Calculated properties

compound, case, theory, remark, result
6-atom molybdenum nucleus on the surface of monolayer WS₂, "most stable configuration found, no reaction with the surface", r2SCAN+rVV10, this method missed its lab check, "−E_form per atom of the adsorbed cluster, relative to isolated adatoms (positive = stable) 2.49 eV; formation energy per metal atom (reference: bulk metal) 2.69 eV; binding energy per atom relative to free atoms (positive = bound) 3.30 eV; ΔE of fission into supported clusters of size 4 and 2 4.90 eV; ΔE of fission into supported clusters of size 3 and 3 5.95 eV"
a 2-atom Ru cluster on α-cristobalite SiO2(101) with 4.9 Si-H per nm², "lowest form found, including any reaction with the surface", r2SCAN+rVV10, "this method missed its lab check; it reacts with the surface, and a lower structure may well be missing", "−E_form per atom of the adsorbed cluster, relative to isolated adatoms (positive = stable) 1.25 eV; formation energy per metal atom (reference: bulk metal) 3.29 eV; binding energy per atom relative to free atoms (positive = bound) 3.39 eV"
3-atom Pt nucleus on an Al(111) substrate, "most stable configuration found, no reaction with the surface", r2SCAN+rVV10, this method missed its lab check, "−E_form per atom of the adsorbed cluster, relative to isolated adatoms (positive = stable) 0.16 eV; E_detach (one atom to an isolated adatom) 0.37 eV; formation energy per metal atom (reference: bulk metal) -0.47 eV; binding energy per atom relative to free atoms (positive = bound) 6.58 eV"
Mg5 cluster adsorbed on Si(111) with 1 ML H (H to top Si atom ratio of 1:1), "most stable configuration found, no reaction with the surface", r2SCAN+rVV10, "this method missed its lab check; a larger cell may hold a lower, longer shape; rests on an intact structure that is metastable against reacting with the surface", "−E_form per atom of the adsorbed cluster, relative to isolated adatoms (positive = stable) 0.44 eV; E_detach (one atom to an isolated adatom) 0.53 eV; formation energy per metal atom (reference: bulk metal) 1.27 eV; binding energy per atom relative to free atoms (positive = bound) 0.54 eV; ΔE of fission into supported clusters of size 3 and 2 1.11 eV"
supported In_5 cluster on hydroxylated α-Al₂O₃(0001) at a bridging-OH density of 15.3 nm⁻², "most stable configuration found, no reaction with the surface", rev-vdW-DF2, the same calculation in r2SCAN+rVV10 missed its lab check, "−E_form per atom of the adsorbed cluster, relative to isolated adatoms (positive = stable) 0.74 eV; E_detach (one atom to an isolated adatom) 0.81 eV; binding energy per atom relative to free atoms (positive = bound) 1.62 eV; ΔE of fission into supported clusters of size 3 and 2 1.63 eV"
"Ru2 on S-deficient monolayer MoS₂ (freestanding, one S vacancy per 16 top S sites)", "most stable configuration found, no reaction with the surface", rev-vdW-DF2, the same calculation in r2SCAN+rVV10 missed its lab check; each separated part has a vacancy of its own, "−E_form per atom of the adsorbed cluster, relative to isolated adatoms (positive = stable) -0.22 eV; E_detach (one atom to an isolated adatom) -0.44 eV"
cluster of 3 Ir atoms on TiN(111) where the next N layer is replaced in full by F, "lowest-energy isomer located, incl. any surface reaction", r2SCAN+rVV10, "this method missed its lab check; it reacts with the surface, and a lower structure may well be missing; an idealized termination", "−E_form per atom of the adsorbed cluster, relative to isolated adatoms (positive = stable) 0.32 eV; formation energy per metal atom (reference: bulk metal) 2.44 eV; binding energy per atom relative to free atoms (positive = bound) 5.14 eV"
Pt3 cluster adsorbed on the bare (100) surface of distorted cubic TaN, "most stable configuration found, no reaction with the surface", r2SCAN+rVV10, "this method missed its lab check; the program warned about an electronic state; the slab's magnetism may be an artefact; a soft, vacancy-free slab, unlike the real crystal", "−E_form per atom of the adsorbed cluster, relative to isolated adatoms (positive = stable) 0.55 eV"
6-atom Mo nucleus on a Ti(0001) substrate, "most stable configuration found, no reaction with the surface", DFT-PBEsol, the same calculation in r2SCAN+rVV10 missed its lab check; includes a change of the slab's own moment; rests on an intact structure that is metastable against reacting with the surface; the program warned about an electronic state; the slab's magnetism may be an artefact, "−E_form per atom of the adsorbed cluster, relative to isolated adatoms (positive = stable) 0.68 eV; E_detach (one atom to an isolated adatom) 0.97 eV"
Pd_4 on 2D hexagonal BN (monolayer), "most stable configuration found, no reaction with the surface", rev-vdW-DF2, the same calculation in r2SCAN+rVV10 missed its lab check, "−E_form per atom of the adsorbed cluster, relative to isolated adatoms (positive = stable) 0.95 eV; E_detach (one atom to an isolated adatom) 2.08 eV; formation energy per metal atom (reference: bulk metal) 1.95 eV; binding energy per atom relative to free atoms (positive = bound) 2.07 eV; ΔE of fission into supported clusters of size 2 and 2 2.82 eV"
"4-atom Cu cluster on bare Si0.5Ge0.5(100), with buckled dimers (p(2×2))", "most stable configuration found, no reaction with the surface", HSE06+D3(BJ)//r2SCAN+rVV10, the same calculation in r2SCAN+rVV10 missed its lab check; the program warned about an electronic state, "−E_form per atom of the adsorbed cluster, relative to isolated adatoms (positive = stable) 0.49 eV; binding energy per atom relative to free atoms (positive = bound) 3.04 eV; ΔE of fission into supported clusters of size 2 and 2 0.54 eV"
Zn_6/AlN(101̄0) (clean surface), "most stable configuration found, no reaction with the surface", rev-vdW-DF2, "the same calculation in r2SCAN+rVV10 missed its lab check; a larger cell may hold a lower, longer shape", "−E_form per atom of the adsorbed cluster, relative to isolated adatoms (positive = stable) 0.12 eV; E_detach (one atom to an isolated adatom) 0.09 eV; formation energy per metal atom (reference: bulk metal) 0.23 eV; binding energy per atom relative to free atoms (positive = bound) 0.87 eV; ΔE of fission into supported clusters of size 3 and 3 0.56 eV"